First-principles data

Compound	System	Theory	Remark	²⁹Si Fermi contact term [MHz]	A_dip(²⁹Si) (A∥ = A_iso + 2A_dip) [MHz]
c-elemental silicon	Pt(Si)-Sn(Si) pair, charge +1, spin 1/2, about Cs symmetry, nucleus: Si with 3 Si at 2.33 to 2.36 Å and 1 Sn at 2.55 Å, 6.22 Å from the atom with the most spin	DD-PBE0 on HSE06 geometries	the isotropic part lacks core polarization	-9.01	-4.55
4H-carborundum	O(C)-Si(C) pair, 4H polytype, charge +1, spin 1/2, on the hexagonal site of C and the quasi-cubic site of C, about Cs symmetry, nucleus: Si with 4 C at 1.88 to 1.89 Å, 2.94 Å from the atom with the most spin	PBEsol on HSE06 geometries	this charge is never the stable one; the isotropic part lacks core polarization	-23.1	-2.03